Simulation summary

We ran B3LYP-D4/C-PCM on the intermediate in the aqueous oxidation of the Si-Si bond of Si(SiH3)(NH2)(OH)-SiH3 (a cluster model of silicon with nitrogen) by H2O2 (3 further explicit waters, etchant at 1 mol/L, multistep oxidation; at this point: adduct) and found that its distance between the central Si and the leaving Si is 2.362 Å.

We ran B3LYP-D4/C-PCM on the second transition state in the aqueous oxidation of the Si-Si bond of SiH(OH)-Si on an edge of a ten-atom cage cut from silicon and capped with H, as on a (100) face (a cluster model of silicon) by H2O2 (3 further explicit waters, etchant at 1 mol/L, multistep oxidation; at this point: H transfer) and found that its distance between the central Si and the leaving Si is 2.357 Å and its magnitude of the imaginary frequency ν‡ is 345 cm-1.

We ran B3LYP-D4/C-PCM on the second intermediate in the aqueous cleavage of the Si-Si bond of SiHF-Si on an edge of a ten-atom cage cut from silicon and capped with H, as on a (100) face (a cluster model of silicon) by water (3 further explicit waters, in pure water, associative path; at this point: with the bond broken and a new group on the center) and found that its distance between the central Si and the leaving Si is 4.246 Å, its internuclear separation R(Si–O) of the new bond is 1.645 Å and its angle subtended at the central atom by the added group and the leaving group is 40 degrees.

When the first intermediate in the aqueous cleavage of the Si-Si bond of Si(SiH3)2(OH)-SiH3 (a cluster model of silicon) by F⁻ (no further explicit waters, etchant at 1 mol/L, associative path; at this point: adduct) is calculated with B3LYP-D4/C-PCM, the distance between the central Si and the leaving Si is 2.356 Å, the internuclear separation R(Si–F) of the new bond is 1.790 Å and the angle subtended at the central atom by the added group and the leaving group is 92 degrees.

When the second transition state in the aqueous oxidation of the Si-Si bond of SiH2(OH)-Si(OH)3 (a cluster model of silicon) by HO2⁻ (3 further explicit waters, etchant at 1 mol/L, multistep oxidation; at this point: Si-O forms, Si-Si breaks, O-O breaks and H transfer) is calculated with B3LYP-D4/C-PCM, the distance between the central Si and the leaving Si is 2.431 Å and the magnitude of the imaginary frequency ν‡ is 257 cm-1.

When the intermediate in the aqueous cleavage of the Si-Si bond of SiH2-SiH2 in the ring SiH2(SiH2)3 (a cluster model of amorphous silicon) by water (3 further explicit waters, in pure water, direct path with no adduct; at this point: with the bond broken and a new group on the center) is calculated with B3LYP-D4/C-PCM, the distance between the central Si and the leaving Si is 4.183 Å, the internuclear separation R(Si–O) of the new bond is 1.685 Å and the angle subtended at the central atom by the added group and the leaving group is 49 degrees.

When the first intermediate in the aqueous cleavage of the Si-Si bond of SiHF-Si on an edge of a ten-atom cage cut from silicon and capped with H, as on a (100) face (a cluster model of silicon) by HF (3 further explicit waters, etchant at 1 mol/L, associative path; at this point: adduct) is calculated with B3LYP-D4/C-PCM, the distance between the central Si and the leaving Si is 2.355 Å.

We ran B3LYP-D4/C-PCM on the first intermediate in the aqueous cleavage of the Si-Si bond of Si(SiH3)(PH2)(OH)-SiH3 (a cluster model of silicon with phosphorus) by F⁻ (3 further explicit waters, etchant at 1 mol/L, associative path; at this point: adduct) and found that its distance between the central Si and the leaving Si is 2.350 Å, its internuclear separation R(Si–F) of the new bond is 1.847 Å and its angle subtended at the central atom by the added group and the leaving group is 92 degrees.